Simulation summary

intermetallic Hf₃Ru₂Pt [No. 123] | WC | theoretical band-gap energy 0.00 eV
scandium indium fluoride (ScInF₄) [No. 15] | DD-RSH-CAM | theoretical band-gap energy 4.75 eV
C40 CrSi₂ | HSE06 | theoretical band-gap energy 1.38 eV [experiment: band gap = 0.3 eV (approximate)]
Au3Cu2In [P-6m2] | HSE03 | theoretical band-gap energy 0.00 eV